Ti2MoPd3Ge3 in Amm2 was studied in r²SCAN+SOC, where its formation energy equals -0.51 eV/atom.
Within MS2, SrZrSi2O7 in C2 (remark: doubtful: it includes the strain energy of another functional's geometry) is found to have a formation energy of -3.22 eV/atom.
Within r²SCAN, AuCu in R-3m is found to have a formation energy of 0.03 eV/atom. In experiments on AuCu (phase not stated), the formation enthalpy is -4.46 kcal/mol (298.15 K).
Sr2RuGaO6 in Fm-3m was studied in GGA-PBEsol (remark: not the ground state), where its formation energy equals -2.10 eV/atom.
Y2H2ClI3 in P3m1 was studied in DFT-LDA, where its formation energy equals -1.70 eV/atom.
Within GGA-PBEsol, tetragonal In2Au in #129 is found to have a formation energy of -0.06 eV/atom. As measured, In2Au (Fm-3m) has a formation enthalpy of -18 kcal/mol, or -0.26 eV/atom (298.15 K).
tetragonal lanthanum nickel borocarbide in #139 was studied in DFT-LDA, where its formation energy equals -0.48 eV/atom.
HgIn2Te4 in P-42m was studied in r²SCAN+D3(BJ), where its formation energy equals -0.38 eV/atom.
monoclinic Sn2WZrS8 in #12 was studied in PET-MAD-S 1.6 (machine-learned potential), where its formation energy equals -0.84 eV/atom.
Within HSE, WO2 in I4/mmm (remark: doubtful: it includes the strain energy of another functional's geometry) is found to have a formation energy of -1.23 eV/atom. Experimentally, WO2 (P21/c) has a formation enthalpy of -134 kcal/mol, or -1.94 eV/atom.
Lu2NiZn in Fm-3m was studied in GGA-PBEsol, where its formation energy equals -0.38 eV/atom.
trigonal Al2GaScN4 in #156 was studied in DFT-LDA, where its formation energy equals -1.49 eV/atom.
tetragonal Cu4W in #139 was studied in GGA-PBEsol, where its formation energy equals 0.15 eV/atom.
Within r²SCAN, orthorhombic PbHgCu2S2Te2 in #42 is found to have a formation energy of -0.19 eV/atom.
Within PET-OMAD-S+D3(BJ) (machine-learned potential), orthorhombic ZnLi2Br2Cl2 in #35 is found to have a formation energy of -1.53 eV/atom.
Within GGA-PBEsol, tetragonal Ti3W5 in #115 is found to have a formation energy of 0.05 eV/atom.
Within r²SCAN, tetragonal SnAu2MgCa in #119 is found to have a formation energy of -0.61 eV/atom.
Within r²SCAN+D3(BJ), cubic Zn2Ge in #225 is found to have a formation energy of 0.09 eV/atom.
CaMg6Y in P-6m2 was studied in HSE (remark: doubtful: it includes the strain energy of another functional's geometry), where its formation energy equals -0.07 eV/atom.
monoclinic Cd2C3 in #12 was studied in DFT-LDA (remark: doubtful: it includes the strain energy of another functional's geometry), where its formation energy equals 0.96 eV/atom.
Within BEEF-vdW, rhombohedral Ga2W in #166 is found to have a formation energy of 0.61 eV/atom.
Within r²SCAN+D3(BJ), orthorhombic CdSr2Se3 in #71 is found to have a formation energy of -1.78 eV/atom.
tetragonal AgY5 in #123 was studied in r²SCAN, where its formation energy equals -0.07 eV/atom.
Within GGA-PBEsol, orthorhombic Al3Cu2AgZr2Sc in #38 is found to have a formation energy of -0.41 eV/atom.
Within optB88-vdW, ZrTa2Rh9 in P-3m1 (remark: doubtful: it includes the strain energy of another functional's geometry) is found to have a formation energy of -0.64 eV/atom.
Within PET-MAD-S 1.6 (machine-learned potential), cubic TaNb3 in #225 is found to have a formation energy of 0.00 eV/atom.
Al4TeS3 in Cm was studied in r²SCAN+D3(BJ)-ATM, where its formation energy equals -0.85 eV/atom.
Within r²SCAN, trigonal BAl3P3Sb in #156 is found to have a formation energy of -0.22 eV/atom.
Within SevenNet-0 (machine-learned potential), monoclinic LaHO2 in #11 is found to have a formation energy of -2.65 eV/atom.
Within optB86b-vdW, orthorhombic Rh2SnCu9 in #71 (remark: doubtful: it includes the strain energy of another functional's geometry) is found to have a formation energy of 0.03 eV/atom.
Pb2CGe in P3m1 was studied in GGA-PBEsol, where its formation energy equals 1.05 eV/atom.
Within GGA-PBEsol, tetragonal Cu3LaSi in #99 is found to have a formation energy of -0.35 eV/atom.